ferroelectric lithium niobate / DFT (r2SCAN) / electronic permittivity by r2SCAN: 4.90; vs experiment: electronic permittivity = 4.5 (single crystal, at 1060 nm, square of refractive index at 1.06 um)
Y₃RuAs₂ (P3̄m1, trigonal) / r2SCAN, from the Fermi surface / mean plasma frequency: 1.92 eV
Ag2PtBr6 (C2/m) / r2SCAN+rVV10 / volume: 26.4 Å³/atom
InTiNbN₄ (Ima2, orthorhombic) / DFT-PBEsol / density: 6.08 g/cm³
Ba2ZnCl6 (Fm-3m), temperature: 600, doping: 21 / a relaxation time of 10 fs in r2SCAN / peak power factor with electrons at 600 K for 10 fs: 16.2 μW/(cm K²) / peak power factor with holes at 600 K for 10 fs: 36.0 μW/(cm K²)
YCd₂SbO₆ (R3, rhombohedral) / DFT (r2SCAN) / hole mass in the heaviest direction: 4.27 mₑ / density-of-states mass of the holes: 6.17 mₑ / holes' distance to the next band at their edge: 0.00 eV / holes' least distance to the next band, among the states near their edge: 0.00 eV
PbBiAs (P3m1, trigonal) / HSE06, intrinsic part, bands filled at 300 K / spin Hall conductivity in HSE06: 715 ħ/e S/cm / spin Hall conductivity in HSE06 with the spin along its own flow: 276 ħ/e S/cm
Tl₂CdSe₂ (Ibam, orthorhombic) / r2SCAN+rVV10 / density: 7.44 g/cm³ / energy above competing phases: 56 meV/atom / cohesive energy: 2.78 eV/atom
Rb₃Cu₃Sb₂ (R3̄m, rhombohedral), element: Cu / PBEsol, harmonic / frequency of the lowest optical phonon at the zone's centre by PBEsol (negative if imaginary): -48 cm⁻¹ / highest phonon at Γ without the LO shift by PBEsol: 251 cm⁻¹ / lowest phonon among the waves that double the cell (negative if imaginary) by PBEsol: -49 cm⁻¹ / most imaginary phonon (negative, or 0 if there is none) by PBEsol: -49 cm⁻¹ / top of the phonon spectrum by PBEsol: 254 cm⁻¹
MgPd2Al (Fm-3m), wavelength: 633, thickness: 10 / DFT-PBEsol / chroma C*: 30 / share of sunlight that a flat surface absorbs: 26 % / share of daylight that a film 10 nm thick passes: 59 % / width of the hyperbolic range of photon energy: 0.00 eV
cesium tin bromide (Imma, orthorhombic) / r2SCAN+rVV10 / calculated band gap: 0.72 eV
K₂TlF₃ (I4/mmm, tetragonal) / r2SCAN+rVV10 / density: 4.85 g/cm³ / energy above competing phases: 26 meV/atom / cohesive energy: 3.72 eV/atom